Simulation summary

## initially bare α-MoO3(010), after replacing 7.0 O per nm² by S, reaction O(surface) + H2S(g) → S(surface) + H2O(g), 1.29 nm² cell
r²SCAN+rVV10 results
remark: not checked against measurements; the slab may be too thin
mean reaction energy (from zero up to this coverage): -0.12 eV
mean reaction energy (from 5.4 per nm² up to this coverage): -0.12 eV

## amorphous In-Ga-Zn-O (In:Ga:Zn = 2:1:3), In atom (bonded to 6 O; 3.78 Å from the defect) at an O vacancy (charge +2; the missing O was bonded to 2 In and 2 Zn; nearest metals Zn at 2.1 Å, In at 2.3 Å, In at 2.3 Å, Zn at 2.4 Å and Zn at 3.5 Å)
r²SCAN results
remark: such values missed their lab check, which had only other elements; a learned potential made the glass
quadrupole coupling C_Q of ¹¹⁵In: 360 MHz
field-gradient asymmetry η: 0.33

## the reaction CH3C(CH2)OH* → CH3C(CH)OH* + H* on Al/Cu-terminated η2-CuAl(001) (axes b < c < a)
rev-vdW-DF2 results
remark: not checked against measurements
reaction energy (each species adsorbed separately): 0.57 eV

## amorphous In-Ga-Zn-O (In:Ga:Zn = 1:3:2), O atom (bonded to 2 In and 1 Zn at 1.86 to 2.09 Å), defect-free, quenched sample 6
r²SCAN results
remark: such values missed their lab check; a learned potential made the glass
quadrupole coupling C_Q of ¹⁷O: 4.25 MHz
field-gradient asymmetry η: 0.81

## gaseous TeH(CF3), name: hydrido(trifluoromethyl)tellurium
binary-encounter-Bethe (BEB) theory on G0W0 levels//ωB97X-D3(BJ) results
remark: not checked against measurements
electron energy at the peak of the ionization cross section: 84 eV

## zinc-blende cadmium telluride, Tc-for-Cd substitution, net spin 4 μB at charge +1 and 5 μB at charge 0
HSE results
remark: the spin is unsure; from an extrapolated curve; such values missed their lab check
relaxation energy (charge +1, from the geometry of charge 0): 0.23 eV
Huang Rhys factor (charge +1, from the geometry of charge 0): 30

## [Mg(C<sub>6</sub>H<sub>5</sub>O<sub>2</sub>)(H<sub>2</sub>O)<sub>4</sub>]+ in aqueous media, octahedral, singlet, ligand bound by 1 phenolic O and 1 phenolic OH, protonated at coordinated phenolic O; ligand, in any protonation state: catecholate
ωB97M-V/SMD//B3LYP-D4 with no outer waters results
Wiberg bond order from Mg to the ligand's phenolic O: 0.12
Wiberg bond order from Mg to the ligand's phenolic OH: 0.08
Wiberg bond order from Mg to water: 0.09

## amorphous In-Ga-Zn-O (In:Ga:Zn = 3:1:1), In atom (bonded to 5 O and 1 H; to 6 O without the defect; 2.32 Å from the defect) at an O vacancy holding one H (charge +1; as H on metal; the missing O was bonded to 2 In, 1 Ga and 1 Zn; nearest metals Ga at 1.8 Å, Zn at 2.3 Å, In at 2.6 Å, In at 2.9 Å and In at 3.1 Å)
r²SCAN results
remark: such values missed their lab check, which had only other elements; a learned potential made the glass
quadrupole coupling C_Q of ¹¹⁵In: -262 MHz
field-gradient asymmetry η: 0.62

## zinc-blende Ge<sub>0.5</sub>Si<sub>0.5</sub> in F-43m, #216, Ta-for-Si substitution
DD-RSH-CAM results
remark: spin-orbit coupling matters here, and is left out; less sure for a partly filled d or f shell
transition level above valence band (0/-1): 0.61 eV
transition level below conduction band (0/-1): 0.40 eV

## silicon dangling bond back-bonded to three silicon atoms near the interface of HfO<sub>2</sub> with Si(001), 0.7 Å into the Si from interface 2, the lower (001) face of Si against HfO2, total charge 0, reaction: Si-H + NH3 → Si-NH2 + H2
r²SCAN results
remark: one path at one site in one model; an end point may not be fully relaxed; more than one step, with one saddle converged; the products have a lower arrangement; not checked against measurements
reverse barrier: 1.13 eV

## gaseous TiCl4(PMe3), name: tetrachloro(trimethylphosphine)titanium
binary-encounter-Bethe (BEB) theory on G0W0 levels//ωB97X-D3(BJ) results
remark: not checked against measurements
total electron-impact ionization cross section at 70 eV: 30.8 Å²
total electron-impact ionization cross section at 100 eV: 29.5 Å²
total electron-impact ionization cross section at 200 eV: 22.8 Å²
total electron-impact ionization cross section at 500 eV: 13.1 Å²
total electron-impact ionization cross section at 1000 eV: 7.86 Å²

## free-standing wz-GaN(0001) (bulk space group P6_3mc, thickness of 6 cation layers), 2×2 cell, with 4 × (OH⁻ added on the positive face and H⁺ added on the negative face) per 35 Å² cell
r²SCAN+rVV10 results
remark: not checked against measurements; the relaxation didn't fully converge
effective coordination number in cation layer 1 (counted from the polarization's positive face): 5.2
effective coordination number in cation layer 2 (counted from the polarization's positive face): 3.9
effective coordination number in cation layer 3 (counted from the polarization's positive face): 4.0
effective coordination number in cation layer 4 (counted from the polarization's positive face): 4.0
effective coordination number in cation layer 5 (counted from the polarization's positive face): 4.0
effective coordination number in cation layer 6 (counted from the polarization's positive face): 4.0